Calculated properties

1. RaHfO3 (Pm-3m), temperature: 300, mass of: Hf, mass: 118.7: Boltzmann equation in the hybrid HSE06, with Hf's mass set to 118.7 off-diagonal share of the phonon thermal conductivity at 300 K in an HSE06 BTE calculation with the mass of one atomic species changed 2.28 %, 4ph share of the total scattering rate of heat-carrying phonons at 300 K (HSE06 phonon BTE, mass substitution on one element) 7.0 %, MFP above which phonons carry half of the heat at 300 K (HSE06 Boltzmann transport, mass of one element altered) 23.0 nm, a-axis phonon thermal conductivity κph at T = 300 K from HSE06 Boltzmann transport with one element's mass artificially changed 11.20 W/(m K), κL along b at 300 K (BTE, HSE06, one element's mass modified) 11.20 W/(m K), lattice thermal conductivity along the c axis at 300 K (BTE, HSE06) with the atomic mass of one element altered 11.20 W/(m K)
2. Cu12 O16 Si1 Ti4 (I23): HSE06 total magnetic moment per atom 0.00 μB/atom
3. Ag4 Ba1 Cd1 (1 3 0) surface (Cmmm): PBEsol surface formation energy 0.78 J/m²
4. Ni2Mn2Cr2O9 (P-3c1), temperature: 300: r2SCAN+U (remark: without scattering by spins) maximum directional κL at 300 K from the r2SCAN+U phonon Boltzmann transport equation 27.89 W/(m K), r2SCAN+U BTE mean phonon thermal conductivity at 300 K neglecting phonon-isotope scattering 27.82 W/(m K), κph,a (300 K, r2SCAN+U BTE) 26.75 W/(m K), κ_lat,b (300 K, BTE, r²SCAN+U) 26.75 W/(m K), r²SCAN+U Boltzmann transport lattice thermal conductivity κ_lat along [001] at 300 K 27.89 W/(m K)
5. Na3 O12 Rb1 Ta2 W2 (R-3m): r²SCAN total magnetic moment per atom 0.00 μB/atom
6. V4Be2C5 (P-3m1), no spin: r²SCAN formation enthalpy -0.45 eV/atom
7. LiMgMn2GeAs (P4/nmm): r2SCAN+DMFT at 600 K with no U on the anions and a fixed double counting T_vis of a 10 nm metal film from DMFT 37 %, energy gap of the paramagnetic phase in the DMFT optical-response calculation 0.0 eV, ratio of DMFT to DFT optical spectral weight up to 0.5 eV 63 %, absorption coefficient at a wavelength of 5000 nm from dynamical mean-field theory 13.3 per μm, reflectance at a wavelength of 5000 nm from dynamical mean-field theory 68 %, flat-surface solar absorptivity calculated by DMFT 56 %
8. chalcopyrite CaGeN2: r²SCAN static dielectric constant 14.6
9. Ga2 K1 P3 Sn1 (P3m1), temperature: 300: Boltzmann equation in PET-MAD, on a structure that the potential relaxed and DFT didn't wave-like tunneling fraction of κL at 300 K from the Boltzmann transport equation with a machine learning potential 0.52 %, four-phonon scattering fraction for heat-carrying phonons at 300 K (BTE, MLIP) 10.2 %, phonon mean free path at which the normalized cumulative κL reaches 0.5 (BTE with an MLFF, T = 300 K) 48.8 nm, lattice thermal conductivity κa at 300 K (Boltzmann transport, ML potential) 13.19 W/(m K), b-axis lattice thermal conductivity at 300 K (machine-learned interatomic potential, phonon BTE) 13.19 W/(m K), κL,c(300 K) from MLIP + phonon BTE 3.15 W/(m K)
10. O12 Sr4 Ta3 V1 (1 1 0) surface (C2/m): r²SCAN surface formation energy 1.29 J/m²
11. Al1 Ba3 Ge1 La1 O8 (P21/m): r²SCAN formation enthalpy -3.05 eV/atom
12. Mg2InB2 (R-3m), (0001) surface: r2SCAN+rVV10 surface formation energy 0.88 J/m²
13. Co4 Ga3 Ta1 (R-3m): Meep, on r2SCAN image contrast of the mask's dense lines 94.0 %, reticle-induced offset in best focus between two pitches 6.2 nm
14. uzonite (tetraarsenic pentasulfide): G₀W₀@r2SCAN, before the exciton theoretical G₀W₀ quasiparticle gap (excitonic effects neglected) 2.73 eV
15. rocksalt tin telluride: r2SCAN+rVV10 shear modulus G 32 GPa, E-modulus 78 GPa [observed: shear modulus = 19.7 GPa (ultrasonic pulse echo), Young's modulus = 51.2 GPa (ultrasonic pulse echo)]
16. Ga3 Pt12 Sb1 (P4/mmm): r²SCAN formation enthalpy -0.40 eV/atom
17. WC (Fm-3m): PBEsol shear modulus G 178 GPa, E-modulus 465 GPa [observed: WC (P-6m2): shear modulus = 270 GPa (ceramic, typical value); WC (hexagonal, P-6m2): Young's modulus = 720 GPa]
18. TiP2O7 (Pc), (011) surface: r2SCAN+rVV10 surface formation energy 0.82 J/m²
19. tetragonal tantalum oxyphosphate: r2SCAN+rVV10 shear modulus G 77 GPa, E-modulus 176 GPa
20. TiVC2 (P63/mmc), (10-10) surface: r²SCAN surface formation energy 2.12 J/m²
21. copper(I) telluride (Pmmn), start: r²SCAN: G₀W₀@r2SCAN (remark: a lower bound) G0W0 quasiparticle lifetime of holes 2 eV below the Fermi level 32.9 fs, hole IMFP at 2 eV (G0W0) 12.4 nm
22. Al2 Bi2 Na1 Rb1 Sb6 (Pmn21): r2SCAN+rVV10 shear modulus G 16 GPa, E-modulus 39 GPa
23. C2 Hf1 O1 Sc2 (P-3m1): r2SCAN, with independent particles film extinction coefficient at 248 nm 1.61, index of refraction of the film at 248 nm 2.51
24. Y3Al3V2O12 (Ia-3d): r²SCAN (remark: the magnetic order is undecided) total magnetic moment per atom 0.20 μB/atom